Computed values

Compound, Symmetry, Functional, Result, lab value
SrPt3Al2, P6/mmm, "phonons alone in PBEsol, at 300 K", electron mean free path λ (300 K) 15.8 nm, -
PbAl2S4, "Cccm, No. 66", r2SCAN meta-GGA, static dielectric constant κ 35.5, -
HgScAsI2, "P3m1, No. 156", r2SCAN+rVV10, D_calc 5.90 g/cm3; E_hull (compound itself excluded from the hull) 180 meV atom⁻¹; E_coh 2.99 eV atom⁻¹, -
SrPdPtH3, "I4mm, No. 107", DFT (PBEsol), E_form -0.47 eV atom⁻¹, -
Mg3Al2C2, "R-3m, No. 166", r2SCAN meta-GGA, atomic volume 15.2 A^3/atom, -
antifluorite K2O, -, vdW-DF-cx, E_form -1.13 eV atom⁻¹, formation enthalpy = -361.5 kJ/mol (298 K)
Mg3Ga2As4, C2, r2SCAN+rVV10, hole effective mass in the heaviest direction 0.85 m_e; energy separation between the highest and second-highest valence bands at the VBM k-point 0.00 eV; closest approach in energy of the next band to the lowest conduction band in the vicinity of the CBM 0.39 eV; smallest separation ΔE_min to the next band for near-edge hole states 0.00 eV; splitting between the spin-up and spin-down conduction band minima 0.00 eV; depth of the highest opposite-spin valence state below the valence band maximum 0.00 eV, -
KBiO2, "C2/c, No. 15", HSE06 hybrid DFT, theoretical band gap 2.72 eV, -
LuPd2Si2, "I4/mmm, No. 139", r2SCAN meta-GGA, hyperbolic bandwidth 0.00 eV; CIELAB chroma C*_ab 11; CIELAB L* 78; red–green coordinate a* 3; CIE 1976 colour parameter b* 10; minimum plasma energy over polarizations 4.78 eV, -
Li2CaRh, "Fm-3m, No. 225", r2SCAN meta-GGA, atomic volume 17.1 A^3/atom, -
LaMgPb, "I4/mmm, No. 139", r2SCAN meta-GGA, atomic volume 29.9 A^3/atom, -
Li2BeGeO4, Pc, r2SCAN meta-GGA, E_form -2.37 eV atom⁻¹, -
HgC2O2F3, "P-1, No. 2", r2SCAN+rVV10, theoretical band gap 3.98 eV, -
Ca2Nb2O7, "Cc, No. 9", "r2SCAN, of the electrons alone, at long wavelengths", refractive index 2.218; birefringence magnitude 0.007, "Ca2Nb2O7 (phase not stated): refractive index = 1.97 (single crystal, least principal value)"
Tl3PO4, "Imm2, No. 44", r2SCAN+rVV10, bulk modulus 40 GPa, -
Ni3Sb, "Pmmn, No. 59", r2SCAN meta-GGA, current spin polarization P (majority minus minority) 0.0 %; minimum directional plasma frequency 4.17 eV; largest principal plasma frequency 5.79 eV; electron mean free path–resistivity product λρ_0 8.8 10⁻¹⁶ Ω m²; resistivity–mean free path product along the most favorable axis 6.8 10⁻¹⁶ Ω m²; resistivity–mean free path product along the least favorable axis 12.0 10⁻¹⁶ Ω m², -